compound  space group  theory  calculated least direct gap [eV]  energy above competing phases [meV/atom]
Y<sub>4</sub>Ge<sub>2</sub>BrCl<sub>3</sub>  P3m1  HSEsol  0.58  185